At the r²SCAN+rVV10 level, chalcostibite CuSbS2 shows a shortest Cu–S distance of 2.27 Å and a shortest Sb–S distance of 2.44 Å.
According to DFT-r2SCAN, Sr4RhO6 [R-3c] has a shortest Rh–O distance of 2.05 Å and a shortest Sr–O distance of 2.45 Å.
According to r²SCAN+rVV10, AgAuBr2Cl2 [C2/c] has a shortest Au–Cl distance of 2.31 Å, a shortest Au–Br distance of 2.46 Å and a shortest Ag–Cl distance of 2.70 Å.
At the r²SCAN+U+rVV10 level, CrCl2F [Immm] shows a shortest Cr–F distance of 1.91 Å and a shortest Cr–Cl distance of 2.35 Å.